Computed values

compound	symmetry	case	method	lower local-mode energy ħω_⊥ of carbon transverse to the path (frozen host) [meV]	vibrational quantum of C for the higher of two modes orthogonal to the reaction coordinate (rigid host) [meV]
hexagonal niobium disilicide (NbSi$_2$)	P6$_2$22	C$_\text{i}$ migration, rate-limiting transition state for 3D diffusion, C with 2 Si and 1 Nb neighbors	DFT (r2SCAN)	39	96
hexagonal tantalum disilicide (TaSi$_2$)	P6$_2$22	C$_\text{i}$ migration, rate-limiting transition state for 3D diffusion, C with 2 Si and 2 Ta neighbors	DFT (r2SCAN)	74	98
cubic platinum dialuminide (PtAl$_2$)	Fm$\bar{3}$m	C$_\text{i}$ migration, in its stable configuration C displaces Pt and occupies its site, at the highest-energy transition state for 3D diffusion, C coordinated by 2 Al and 2 Pt	DFT (r2SCAN)	56	84
Os	P63/mmc	C migration by the interstitial mechanism, at the highest saddle for diffusion in three dimensions, C next to 3 Os	DFT (r2SCAN)	107	114
hexagonal pentatitanium trisilicide (Ti$_5$Si$_3$)	P6$_3$/mcm	C$_\text{i}$ migration, rate-limiting transition state for 3D diffusion, C with 2 Si and 3 Ti neighbors	DFT (r2SCAN)	53	102